| formula | functional | remark | result |
|---|---|---|---|
| single CH4 molecule on freestanding ML h-BN with one O-substituted nanopore (central N + 3 nearest neighbors removed, 6 edge atoms replaced) | transition-state theory on RPBE-D3(0) on r²SCAN+rVV10 geometries | not checked against measurements; rough, by a factor of ten or more; no tunnelling | log10 k (through-sheet barrier-crossing rate k in s⁻¹ per opening, from gas at 1 bar, 25 °C) -30.6; log10 k (through-sheet barrier-crossing rate k in s⁻¹ per opening, from gas at 1 bar, 400 °C) -10.7 |
| one N2 molecule on free-standing graphene with a single-ring six-atom vacancy cluster edged by 6 C-H groups (one H per rim carbon) | transition-state theory on r²SCAN+rVV10 | not checked against measurements; rough, by a factor of ten or more; no tunnelling | log10 k (through-sheet barrier-crossing rate k in s⁻¹ per opening, from gas at 1 bar, 25 °C) -26.7; decadic logarithm of the pre-exponential factor for sheet penetration (s⁻¹ per opening, free-gas reference at 1 bar, 25 °C) 4.2; log10 k (through-sheet barrier-crossing rate k in s⁻¹ per opening, from gas at 1 bar, 400 °C) -8.9; decadic logarithm of the pre-exponential factor for sheet penetration (s⁻¹ per opening, free-gas reference at 1 bar, 400 °C) 4.8 |